The fluorine–lutetium complex ($\mathrm{F_{O}}$–$\mathrm{Lu_{Hf}}$) in monoclinic HfO$_{2}$ (charge 0, on the O site with 3 Hf at 2.04 to 2.14 Å, atom: F with 2 Hf at 2.11 to 2.25 Å, 1 Lu at 2.22 Å and 3 O at 2.50 to 2.74 Å, part of the defect) was studied in HSE06 ΔSCF on r²SCAN geometries (remark: such values missed their lab check, which had only other elements), where its core-level F 1s binding-energy shift (relative to F on O's site at charge +1) equals -0.35 eV. Within r2SCAN, the gallium–phosphorus complex ($\mathrm{Ga_{Si}}$–$\mathrm{P_{Si}}$) in 4H-SiC (P6$_{3}$mc) (4H polytype, charge 0, Cs symmetry, atom: the defect's P, with 4 C as neighbours) is found to have a single-atom (Einstein) wavenumber (stiffest axis, with all other atoms held) of 538 cm-1, a single-atom (Einstein) wavenumber (middle axis, with all other atoms held) of 514 cm-1 and a single-atom (Einstein) wavenumber (softest axis, with all other atoms held) of 510 cm-1. Within PBEsol, HfO$_{2}$:(Ba,W) in the polar Pca2₁ phase, on 6.25% and 6.25% of cation sites respectively (fully relaxed, single Hf$_{28}$Ba$_{2}$W$_{2}$O$_{64}$ SQS) (remark: not checked against measurements; uncertain, as one strain is very soft) is found to have a Hill bulk modulus of 183 GPa and a Hill shear modulus of 91 GPa. Within ωB97M-V//ωB97X-D3(BJ), the gas-phase dissociative electron attachment e⁻ + V(NHMe)4 → V(NHMe)3 + NHMe⁻ (remark: not checked against measurements) is found to have a thermochemical threshold energy at 0 K of 2.66 eV. Se on Si's site next to Te on Si's site in diamond cubic Si (Fd-3m) (charge +1, spin 1/2, about C3v symmetry, nucleus: Te with 3 Si at 2.57 Å, part of the defect, 4.08 Å from the atom with the most spin) was studied in PBEsol on HSE06 geometries (remark: probably depends on the cell's size; sensitive to the k-mesh), where its net spin on the atom (in its Voronoi cell) equals 0.012 electrons. The mean spectrum of 8 random O atoms in amorphous indium gallium zinc oxide with an atomic ratio of In:Ga:Zn = 1:4:1 (sample 4, generated by quenching, no defect introduced, smeared by 1 eV, energy axis anchored to the peak position measured for ZnO) was studied in r²SCAN with a full core hole (remark: such values missed their lab check; a learned potential made the glass), where its onset of the O K-edge absorption (where the cross-section reaches 0.25 Mb) equals 532.23 eV, its centroid of the O K-edge absorption (over 528 to 548 eV) equals 538.75 eV, its peak energy of the O K-edge absorption (1st of 2 peaks) equals 534.2 eV and its peak energy of the O K-edge absorption (2nd of 2 peaks) equals 537.9 eV. Within r²SCAN+rVV10//rev-vdW-DF2, MoF dissociation (MoF* → Mo* + F*) on Mo$_{3}$Si(110), Si terminated, at an Si precoverage of 14.8 per nm² (surface cell area 1.35 nm²) (remark: the same calculation in rev-vdW-DF2 missed its lab check on clean surfaces' barriers; the surface itself rearranges; the layer rearranges into a higher form than its reference, and a lower one may exist; an adsorbed state may be short-lived; the layer has a lower arrangement that the search missed; the barrier may be too high, as the path starts above the reactants' lowest state; the saddle has no imaginary mode on a rigid slab; a lower path, on which other bonds change too, may exist) is found to have a reverse activation barrier from the separately adsorbed products of 0.63 eV. ZrCl4 adsorbed on α-cristobalite SiO2(101) with 4.9 Cl per nm² (coverage 0.61 per nm², intact) was studied in r²SCAN+rVV10, where its net Bader charge on the adsorbate equals -0.01 e and its vacuum level shift on adsorption equals 0.27 eV. The gallium–sodium complex ($\mathrm{Ga_{Zn}}$–$\mathrm{Na_{Zn}}$) in wurtzite ZnO (charge 0, C1 symmetry, local vibrational mode: the 3rd highest of 3 found about its light atoms, mostly of atoms other than the defect's Na) was studied in HSE06 at r²SCAN's lattice (remark: its lab check passed, but had no case like this; the defect has a further local mode, which wasn't calculated; may lie within the host's longitudinal optical band), where its harmonic wavenumber equals 607 cm-1. Bi on Hf's site in HfSiO4 (I41/amd) (net spin 1 μB at charge 0 and 0 μB at charge -1) was studied in HSE06 + one-dimensional multiphonon theory (remark: other routes probably dominate; such values missed their lab check badly, and real capture can be far faster), where its direct multiphonon capture cross-section at 300 K (hole capture at charge -1) equals 6.4e-21 cm², its direct multiphonon capture cross-section at 150 K (hole capture at charge -1) equals 6.4e-21 cm², its direct multiphonon capture cross-section at 450 K (hole capture at charge -1) equals 1.1e-20 cm², its direct multiphonon capture coefficient at 300 K (hole capture at charge -1) equals 3.9e-14 cm³/s and its activation energy of the capture cross-section near 300 K (hole capture at charge -1) equals 0.02 eV. Cl bound to the Mo vacancy in MoSi$_{2}$ (I4/mmm) was studied in r²SCAN+rVV10 on rescaled r²SCAN geometries (remark: not checked against measurements), where its log10 of the vacancies per host atom needed to trap half of the Cl (100 °C) equals -80.4, its log10 of the vacancies per host atom needed to trap half of the Cl (400 °C) equals -44.5 and its log10 of the vacancies per host atom needed to trap half of the Cl (800 °C) equals -27.8. Within HSE06 on r²SCAN geometries, a Zn atom (bonded to 4 O; 3.48 Å from the defect) at interstitial H (charge -1; as H on metal; nearest metals Zn at 1.6 Å, Zn at 1.7 Å, Zn at 2.7 Å, In at 2.9 Å and Zn at 3.2 Å) in amorphous In-Zn oxide (In:Zn = 1:3) (remark: such values missed their lab check; a learned potential made the glass; usually not the lowest form at this charge; includes a lasting rearrangement of the glass) is found to have a quadrupole coupling C_Q of ⁶⁷Zn of 22.5 MHz. Within HSE06, a substitutional zirconium impurity at the gallium site ($\mathrm{Zr_{Ga}}$) in zinc-blende GaP (charge -1, spin 1, about Td symmetry, nucleus: P with 4 Ga at 2.35 to 2.37 Å, 4.53 Å from the atom with the most spin, mean of 12 alike) is found to have a net spin on the atom (in its Voronoi cell) of 0.008 electrons and a net p spin on the atom (in its PAW sphere) of 0.002 electrons. Within r2SCAN, an O atom (bonded to 1 In and 2 Zn; 3.54 Å from the defect) at interstitial H (charge +1; as a hydroxyl; nearest metals In at 2.6 Å, In at 2.6 Å, Zn at 2.7 Å, Zn at 2.7 Å and In at 3.0 Å) in amorphous indium gallium zinc oxide with an atomic ratio of In:Ga:Zn = 5:1:6 (remark: not checked against measurements; a learned potential made the glass; without the cell's charged background, about 0.2 eV higher per unit of positive charge; with the core hole its sign may differ) is found to have an initial-state O 1s binding-energy shift (relative to its element's mean in the defect-free film) of -0.56 eV and an initial-state O 1s binding-energy shift (relative to the same atom without the defect) of -0.24 eV. S at the Σ7 (0001) twist grain boundary in hcp Ru (one solute atom per 1.33 nm²) was studied in r2SCAN (remark: this method missed its lab check), where its segregation energy from a substitutional site in bulk Ru (negative if bound) (most stable site) equals -1.49 eV. Within HSE06, an added N atom (bonded to 1 Si at 1.68 Å, 1 Zn at 1.91 Å and 1 In at 2.03 Å; 0.6 Å into the amorphous InGaZnO4 from the interface) at an O vacancy with 2 N in place of 2 O beside it (charge 0; 1.3 Å into the amorphous InGaZnO4 from the interface) in a stack of amorphous SiO2 on amorphous InGaZnO4 (model 2) (remark: one small model of the interface; includes a wider rearrangement of the stack; atoms move off their sites) is found to have an intrinsic-atomic-orbital (IAO) charge of N (ground state) of -1.27 e.